Simulation summary

Formula; Space group; Functional; Formation energy from the elements [eV per atom]
Ba4Cd3Nd2Se10; Cmc21; r²SCAN+rVV10; -1.84